[r2SCAN+rVV10] ZnSnO3 in non-crystalline form, reaction Zn-O + H2O → Zn-OH + H-O of one molecule with one Zn-O bond, single Zn–O bond (2 Å) selected for a low-lying transition state, with the Zn under attack coordinated by 4 O and the leaving O coordinated by 2 Zn + 1 Sn, angles to the bond 97° and 125°, product state (remark: a learned potential made the glass; other bonds change too): Bader effective charge of the Zn being attacked = 1.31 e, Bader charge of the leaving oxygen = -1.33 e, Bader charge of the molecule-derived O = -1.31 e, transferred-H Bader charge = 0.65 e
[DD-PBE0 on HSE06 geometries] ordered Hf0.5Zr0.5O2 in Pc, (Y_{Hf} + Sc_{Hf}) complex, polar orthorhombic phase, Hf and Zr in alternate (001) planes, charge -1, spin 1/2, about C1 symmetry, nucleus: O with 1 Hf at 2.08 Å, 1 Sc at 2.19 Å, 1 Zr at 2.22 Å and 1 O at 2.33 Å, 2.33 Å from the atom with the most spin (remark: this charge is never the stable one): isotropic ¹⁷O HFCC = -52.1 MHz, anisotropic part b of the ¹⁷O hyperfine interaction (A∥ = a_iso + 2b) = -64.9 MHz, ¹⁷O nuclear quadrupole coupling e²Qq/h = -6.06 MHz, net unpaired spin inside the atomic Voronoi polyhedron = 0.406 electrons
[r2SCAN ΔSCF on r2SCAN+rVV10 geometries] bare Ir(111), surface Ir atom (bonded to H and 9 Ir, and to Si of the adsorbate; 0.1 Å above the adsorbate-free surface's top heavy atom; one of 2 alike) beside reacted SiH2(NEt2)2 (split into C8H20N2Si (on Ir) and 2 × H (on Ir)), coverage 0.63 per nm² (remark: its lab check passed, but had no case like this; other products may be lower): Ir 4f7/2 core-level binding energy relative to EF (calibrated against one experimental peak) = 60.51 eV, Ir 4f7/2 binding energy shift relative to the substrate peak = -0.30 eV, Ir 4f7/2 core-level shift excluding final-state screening, relative to the same line of the substrate = -0.51 eV, Ir 4f7/2 XPS shift due to final-state effects, measured from the substrate's own peak = 0.21 eV
[r2SCAN on HSE06 geometries] rutile SnO2 in P42/mnm, Co_{Sn} defect, charge 0, spin 1/2, about D2h symmetry, nucleus: O with 1 Co at 1.92 Å and 2 Sn at 2.11 Å, 1.92 Å from the atom with the most spin, mean of 2 alike: ¹⁷O nuclear quadrupole coupling e²Qq/h = 6.73 MHz, net unpaired spin inside the atomic Voronoi polyhedron = 0.052 electrons
[PBEsol on HSE06 geometries] β-Si3N4, Os_{Si} defect, charge +1, spin 1/2, about Cs symmetry, nucleus: Si with 4 N at 1.73 Å, 5.36 Å from the atom with the most spin, mean of 2 alike (remark: the isotropic part lacks core polarization): A_iso(²⁹Si) = -3.49 MHz, anisotropic ²⁹Si hyperfine constant b (A∥ = a + 2b) = -0.41 MHz
[r2SCAN] cubic Sc2O3 in Ia-3, Al on Sc's site next to a vacancy of O, charge 0, on the Sc site with 6 O at 2.12 Å (remark: such values missed their lab check, which had only other elements): initial-state ΔEB(Sc 2p), defective minus perfect crystal, for a single atom 2.5 Å from the defect centre (lower signed value of 2 site types there) = -0.35 eV, initial-state ΔEB(Sc 2p) w.r.t. perfect crystal (one atom at r = 2.5 Å from defect center, higher-valued of 2 site types at this r) = -0.28 eV, initial-state chemical shift of the scandium 2p binding energy for one atom 2.9 Å from the centre of the defect, referenced to the perfect lattice = -0.11 eV, initial-state chemical shift of the scandium 2p binding energy for one atom 3.4 Å from the centre of the defect, referenced to the perfect lattice = 0.04 eV, initial-state chemical shift of the scandium 2p binding energy for one atom 3.9 Å from the centre of the defect, referenced to the perfect lattice = 0.07 eV, scandium 2p initial-state chemical shift in binding energy, referenced to the perfect lattice and averaged over the 2 atoms in the lower-valued of 2 distinct sets lying 4.0 Å from the centre of the defect = 0.01 eV
[RPBE ΔSCF on r2SCAN+rVV10 geometries] p(2×1)-O/Mo(110) (0.5 ML, threefold hollow), surface Mo atom (bonded to O and 10 Mo, and to F of the adsorbate; 1.2 Å below the adsorbate-free surface's top heavy atom; one of 3 alike) beside reacted ClF3 (split into Cl (on Mo) and 3 × F (on Mo)), surface concentration Γ = 0.89 nm⁻² (remark: its lab check passed, but had no case like this; other products may be lower): Mo 3d5/2 core-level binding energy relative to EF (calibrated against one experimental peak) = 228.15 eV, Mo 3d5/2 binding energy shift relative to the substrate peak = 0.26 eV
[HSE06] 3C-SiC in F-43m, Fe migration by the interstitial mechanism, path: the lowest for long-range travel, charge +2 (remark: a change of spin could lower the barrier; not checked against measurements): migration energy barrier = 2.58 eV, activation volume for migration (positive when the barrier increases with pressure) = 8.5 Å^3, lowest slope of migration energy vs. tensile biaxial strain in the (001) plane among hop orientations = -176 meV/%, highest slope of migration energy vs. tensile biaxial strain in the (001) plane among hop orientations = -154 meV/%, minimum strain derivative of the migration barrier over orientations, uniaxial stress along [110] (tensile strain positive) = -174 meV/%, largest (most positive) strain coefficient of the migration energy among orientations, under uniaxial tension along [110] = 7 meV/%
[r2SCAN-D4/SMD//B3LYP-D4] the aqueous cleavage of the Sc-O bond of ScF2(H2O)-OSc(OH)2(H2O) (a cluster model of Sc2O3) by H3PO4, 3 further explicit waters, etchant at 1 mol/L, an alternative to the lowest path found, a path on which the metal first binds the new group (remark: this method missed its lab check; the metal has fewer neighbors than in many solids, so may react far more easily than its film; the metal may hold too few waters; ωB97M-V's barriers on metals are below measured ones; forms with a further bridge, which can be much lower, were left out): ΔG‡ at 25 °C (maximum rise in G from the reactants or any prior minimum) = 41.4 kJ/mol
[r2SCAN] amorphous In-Ga-Zn oxide (In:Ga:Zn = 2:1:1), In atom (bonded to 4 O; to 5 O without the defect; 2.12 Å from the defect) at an O vacancy (charge 0; the missing O was bonded to 3 In and 1 Zn; nearest metals Zn at 1.5 Å, In at 2.1 Å, In at 2.1 Å, In at 2.6 Å and In at 3.5 Å) (remark: not checked against measurements; a learned potential made the glass; it may ionize in a larger cell; with the core hole its sign may differ): ΔEB(In 1s, initial state) with respect to the pristine-film In average = 0.48 eV, initial-state In 1s core-level shift (CLS) from the same atom's binding energy in the pristine structure = 0.59 eV
[LDA] monoclinic (P21/c) Hf0.25Zr0.75O2 with Ga on 12.5% of the cation sites and compensating vacancies on 3.12% of the O sites, stress-free, one quasi-random Zr21Hf7Ga4O62 cell (remark: not checked against measurements; the polar phase is strongly distorted): ΔE relative to the polar Pca2_1 phase = -36.4 meV per formula unit
[r2SCAN on HSE06 geometries] wurtzite GaN in P63mc, Ge on Ga's site next to Li on Ga's site, charge 0, spin 1/2, about Cs symmetry, nucleus: N with 4 Ga at 1.94 to 1.96 Å, 2.99 Å from the atom with the most spin, mean of 2 alike (remark: in a test radical the isotropic part was over 25% off the all-electron value): ¹⁴N isotropic hyperfine coupling constant = 4.82 MHz, nitrogen-14 anisotropic hyperfine parameter (A∥ − a)/2 = 2.80 MHz
[r2SCAN ΔSCF on r2SCAN+rVV10 geometries] Si(100)-2×1 surface saturated with H–Si–Si–OH dimers, all oriented the same way within a row, C atom (in C4H12NSi; bonded to 3 H and C; one of 2 alike) of the adsorbed product of the step O-H* + SiH2(NEt2)2 → O-SiH2(NEt2)* + HNEt2, surface concentration Γ = 0.85 nm⁻² (remark: its lab check passed, but had no case like this; the surface is metastable, as it has a lower form; the product may have lower forms): EB(C 1s) (adsorbate-free surface E_vac = 0, calibrated to one experimental line) = 289.72 eV
[r2SCAN+rVV10] hydroxylated (101) face of α-cristobalite SiO2 with 4.9 OH nm⁻² present as single silanols, band of the Hf-O stretch of OH bonded to Hf (mixed with the bend of OH bonded to Hf; one mode per cell) at the reacting site before the step O-HfCl(OH)2* + H2O → O-Hf(OH)3* + HCl (earlier: HfCl4 binds at O-H and loses Cl as HCl, then H2O replaces the grafted group's Cl with OH, releasing HCl (twice)), simulation cell of 1.6 nm²: avg. bond length (stretching bonds) = 1.970 Å, Cartesian IFC between the bonded atoms in the bond direction = 18.7 eV/Å², proportion of the band due to the named motion = 70 %
[r2SCAN] crystalline BP (F-43m) containing 3.12 Be_B impurities per hundred B sites (1.3×10²¹ cm⁻³), periodic neutral impurities, r2SCAN lattice of the undoped host, spin-orbit coupling neglected (remark: not checked against measurements): doping-induced valence band edge shift (aligned at the host cores) = 0.161 eV, valence-band-edge spectral weight after doping = 94 %, Be-projected weight of the valence-band edge = 2.9 %, CBM energy of the doped crystal relative to the pristine CBM, after alignment at the host cores = 0.092 eV, conduction-band-edge spectral weight after doping = 98 %, Be character at the bottom of the conduction band = 0.8 %
[rev-vdW-DF2 with HSE06 band edges] ordered AlSb0.75As0.25 in P-43m, H_{As} defect, ordered alloy, elemental reference states for all atomic chemical potentials (remark: not checked against measurements): formation energy ΔEf with the Fermi level at the center of the bandgap = 3.19 eV, thermodynamically stable charge state at EF = E_VBM + Eg/2 = 0.00 e
[HSE06 on r2SCAN+rVV10 geometries] antipolar Pbca phase of Hf0.75Zr0.25O2 with 6.25% Si substitution on the cation sublattice, fully relaxed, single Hf23Zr7Si2O64 SQS (remark: not checked against measurements): calculated bandgap energy (counting any defect levels) = 5.37 eV
[HSE06 on r2SCAN geometries] amorphous In-Zn-O with In:Zn = 1:3, Zn atom (with a share of the trapped electrons; neighbours O at 1.98, 2.06 and 2.07 Å; nearest metal Zn at 2.45 Å; 1.9 Å from the defect) at an O vacancy (charge 0; the missing O was bonded to 1 In and 3 Zn; nearest metals Zn at 1.8 Å, Zn at 1.9 Å, In at 2.2 Å, Zn at 2.8 Å and Zn at 3.4 Å) (remark: such values missed their lab check; a learned potential made the glass): ⁶⁷Zn quadrupole coupling C_Q (eQV_zz/h) = 44.7 MHz, ηQ = 0.15
[rev-vdW-DF2] AlN(10-10) passivated with one NH2 group on every outermost Al and one H atom on every outermost N, band of the Al-N stretch of NH2 bonded to Al and Hf (one mode per cell) at the reacting site before the step N-H* + N-Hf(NH2)3* → (N)2Hf(NH2)2* + NH3 (earlier: HfCl4 binds at N-H and loses Cl as HCl, then NH3 replaces the grafted group's Cl with NH2, releasing HCl (three times)), simulation cell of 0.9 nm²: avg. bond length (stretching bonds) = 1.887 Å
[r2SCAN ΔSCF on r2SCAN+rVV10 geometries] bare W(110), C atom (bonded to 2 H and 2 C; C-C 1.51 to 1.52 Å) of intact adsorbed BuNH2, coverage 0.88 per nm² (remark: its lab check passed, but had no case like this): C 1s core-level binding energy relative to EF (calibrated against one experimental peak) = 284.90 eV
[TASK] interstitial H near the interface of Al2O3 on 4H-SiC(0001), 4.6 Å into the amorphous Al2O3 from interface 2, the C face, (000-1), of 4H-SiC against Al2O3, bonded to 1 O at charge +1, bonded to 1 O at charge -1 (remark: one site in one model; shallow levels aren't counted; includes a wider rearrangement of the stack; involves a charge that breaks a bond of the interface's own; the H stays a proton, with its electrons on the stack's own atoms; its depth differs with its charge): lowest-formation-energy charge state with the Fermi level at the valence band edge of 4H-SiC = 1 e, stable defect charge in the n-type limit (EF = E_CBM) of 4H-SiC = -1 e
[r2SCAN with semicore states] amorphous Ga-Zn oxide (Ga:Zn = 5:1), Ga atom (bonded to 4 O at 1.77 to 1.88 Å), defect-free, quenched sample 7 (remark: such values missed their lab check; a learned potential made the glass): C_Q(⁷¹Ga) = -23.0 MHz
[r2SCAN with HSE06 band edges] ordered Sc0.125Al0.875N in Cm, Pd_{Sc} defect, alloy with ordered site occupancies: lowest stable charge state = -3 e
[optB86b-vdW] monolayer ZrS2 on a polar monolayer of CuInP2Se6, √3×√3 on 1×1 cells, rotated by 30°, the polar layer strained to fit, the polar layer's dipole away from ZrS2, which lies on its side without the Cu (remark: not checked against measurements): vacuum-aligned VBM (upper-side vacuum) = -5.845 eV, CB edge position vs. top vacuum level = -5.470 eV